First-principles data

compound & symmetry & system & theory & result \\
\hline
AuCu2Zn & I4/mmm & Au-site In (In_Au), 1 in 8 & DFT (r2SCAN) & lattice parameter along the a axis 3.817 angstrom; unit-cell edge length c 7.511 angstrom; average of the 12 shortest interatomic distances from the doping site 2.712 angstrom; volume change per atom 0.915 % \\
MgScZr2 & Pmm2 & neutral Mg-on-Sc antisite defect (Mg_Sc), 32-atom cell & DFT-LDA & DOS near E_F (about ±0.4 eV) 1.122 states/eV per atom \\
HfTiCu & I4mm & (110) surface, 10.7 Å film & DFT (PBEsol) & workfunction 4.03 eV \\
LaNi3Cu & Imma & neutral Ni vacancy defect (Vac_Ni) (8-fold site), 30-atom cell, from the pure elements & DFT (r2SCAN) & E_f 0.66 eV \\